crystal; space group; case; theory; remark; result
reaction 1/2 Co2(CO)8(g) + 2 SiH3CH3(g) → CoSi2(s) + 4 CO(g) + 2 H2(g) + 2 CH4(g); -; -; r²SCAN+rVV10//rev-vdW-DF2; this method missed its lab check, putting depositions too far uphill; "electronic contribution to the reaction energy 1.05 eV; reaction free energy ΔG(T = 200 °C, pi = 1 bar for each gas) -2.43 eV; reaction free energy ΔG(T = 300 °C, pi = 1 bar for each gas) -3.11 eV; reaction free energy ΔG(T = 400 °C, pi = 1 bar for each gas) -3.78 eV"
gas-phase reaction SiMe4 + H2S → SiMe3(SH) + CH4; -; -; transition-state theory on ωB97M(2)//PBE0-D3(BJ); "not checked against measurements; the barrier from the reactants' complex may be much higher"; "log10 of the pseudo-first-order rate constant in s⁻¹ at 100 Pa of co-reactant and 200 °C -21.9; log10 of the pseudo-first-order rate constant in s⁻¹ at 100 Pa of co-reactant and 300 °C -17.5; log10 of the pseudo-first-order rate constant in s⁻¹ at 100 Pa of co-reactant and 400 °C -14.4"
PtSi; Pnma; W on Pt's site; LAK + defect scattering theory; "not checked against measurements; the crystal distorts easily, so it may depend on the cell"; orientationally averaged specific residual resistivity (dilute limit) 35.9 μΩ cm per at.%
Si3N4 on Si(111); -; "N dangling bond (backed by three Si) (charge -1; 5.1 Å into the amorphous Si3N4 from the interface; nearest its centre are N at 0.0 Å, Si at 1.7 Å and Si at 1.8 Å) in a stack"; PBEsol on HSE06 geometries; "atoms' shifts narrowly missed their lab check; one small model of the interface"; initial-state Si 2p BE shift due to the defect for the atom with the higher of 2 distinct values 3.4 Å from its center -0.39 eV
Si; -; B_Si–C_i, charge 0, C2v symmetry, atom: the defect's C, with 1 B and 2 Si as neighbours; r2SCAN meta-GGA; -; "largest wavenumber from the one-atom partial Hessian (rest of the lattice frozen) 868 cm⁻¹; Einstein wavenumber along the intermediate principal axis (all other atoms fixed) 718 cm⁻¹; lowest principal Einstein frequency of the atom with the rest of the lattice held fixed 322 cm⁻¹"
substrate-free HfO2 film with a thickness of 6 cation layers, cut parallel to the (001) plane of the polar Pca21 crystal; -; polar c axis, OH⁻ groups added to the positive face and H⁺ ions to the negative face, 1 of each per 26 Å² surface cell; HSE06 on r²SCAN+rVV10 geometries; "not checked against measurements; rough, as the bare film leaves this phase"; ΔE_rxn per pair of charges added to the faces (clean-slab reference, H2O consumed, exothermic if negative) -0.324 eV
reaction RhH(CO)3(g) + e⁻ → Rh(CO)3⁺(g) + H⁻(g) + e⁻; -; -; PBE0-D3(BJ)//ωB97X-D3(BJ); not checked against measurements; thermochemical onset at 0 K 9.84 eV
AlN; -; C_N defect, total magnetization (μB): 2 for q = +1, 1 for q = 0; DD-r²SCAN; such values missed their lab check; free-to-bound emission linewidth at 0 K (electron capture in charge state +1) 0.58 eV